Formula  Symmetry  Case  Theory  Remark  ²⁵Mg nuclear quadrupole coupling constant [MHz]  Integrated spin magnetization in the atom's Voronoi volume [electrons]
MgO  Fm-3m  interstitial H next to interstitial H, charge -1, spin 1/2, about D2h symmetry, nucleus: Mg with 6 O at 2.05 to 2.12 Å, 3.88 Å from the atom with the most spin, mean of 4 alike  PBEsol on HSE06 geometries  this charge is never the stable one  -1.74  0.002